Calculated properties

| Crystal | Space group | System | Theory | Remark | Result | experimental value |
|---|---|---|---|---|---|---|
| Hg₂ZnTe₃ | No. 5 | -2% isotropic strain within the (100) plane | r²SCAN | - | atomic volume 30 Å³/atom | - |
| ordered WSe₁.₇₅S₀.₂₅ | No. 8 | - | GFN1-xTB (tight binding) | - | atomic volume 19 Å³/atom | - |
| Pb2SbVO6 | Pmm2 | - | PBEsol | - | formation energy -1.6 eV/atom | - |
| Zn2SeTe | P3m1 | - | PW91 | - | computed minimum direct energy gap 0.680 eV | ZnSe0.5Te0.5 (alloy, F-43m): band gap = 2.12 eV |
| Ta₄GeC₃ | No. 215 | +1.5% uniaxial deformation along [001] | r²SCAN | without LO-TO splitting | highest Γ-point phonon frequency 668 cm^-1 | - |
| WMoSSe₃ | No. 156 | - | vdW-DF-C09 | - | average electron effective mass 0.61 m0 | - |
| Sc2AlN3 | P-3m1 | - | PBE | - | bulk modulus K 211 GPa | - |
| MoCoAl | No. 157 | - | MACE-MPA-0 (machine-learned potential) | without LO-TO splitting | highest Γ-point phonon frequency 404 cm^-1 | - |